Computed values

triclinic ZnCd3Se4O12 (P-1) | PBEsol | energy of mixing from CdSeO3 and ZnSeO3 in the Pnma structure: 4.560 meV/atom